We ran LAK on r2SCAN geometries on a Zn atom (bonded to 4 O at 1.90 to 2.17 Å) in amorphous InGaZnO4 (cooled at 270 K/ps) (defect-free, quenched sample 7) (remark: such values missed their lab check; a learned potential made the glass) and found that its quadrupole coupling C_Q of ⁶⁷Zn is 31.7 MHz.